| Formula | Symmetry | System | Theory | Remark | Result |
|---|---|---|---|---|---|
| YAG (Y3Al5O12) | Ia-3d | Zr substituting for Y, 1 in 12 | HSE06 | - | lattice constant a 11.98 Å; mean distance from the doped site to its 8 nearest neighbours 2.330 Å; change in volume per atom -0.416 % |
| BaSbAsO6 | P312 | (11-20) facet, 7.7 Å film | PBEsol | - | computed band gap 2.4 eV |
| Ca2Zn4Ga3Si | P-4m2 | - | r2SCAN | - | lattice constant a 4.170 Å; lattice constant c 10.70 Å |
| Ti3Se4 | P6_3/m | - | HISS | - | density of states within about 0.4 eV of the Fermi level 0.290 states/eV per atom |
| VS2 | Cmce | 2D sheet, 1 layer | r²SCAN+D3(BJ) | - | electron affinity 5.8 eV |
| SrMg8Ir4 | I4/mmm | neutral Mg self-interstitial (Mg_i), 52-atom cell, from the pure elements | PBEsol | doubtful | defect formation energy 2.1 eV |
| Pb3SnS2Se2 | P4/mmm | (110) facet, 14.9 Å film | rSCAN | - | ionization energy 4.2 eV |
| Ir3Pt | P4/mmm | (110) facet, 3.8 Å film | r²SCAN+SOC | - | density of states within about 0.2 eV of the Fermi level 1.649 states/eV per atom |